Calculated properties

Al$_{2}$InP$_{3}$ in P3m1 (uniaxial strain ∥ [1$\bar{1}$00]: +1%) was studied in PBE, where its volume equals 23 Å³/atom.
Within PBEsol, orthorhombic Ba$_{2}$SiO$_{4}$ (under biaxial strain of -0.75% in the (010) plane) (remark: doubtful) is found to have a hole mass (harmonic mean over directions) of 2.278 m_e.
Ba$_{3}$AsPO$_{8}$ in R3m (uniaxial strain ∥ [0001]: +4.5%) was studied in r2SCAN, where its volume equals 16 Å³/atom.
Within MACE-MPA-0 (machine-learned potential), Pb$_{2}$OFCl in Cmme (under biaxial strain of +0.8% in the (001) plane) is found to have an energy relative to the unstrained cell of 0.546 meV/atom and a mean in-plane stress, positive in tension of 0.481 GPa.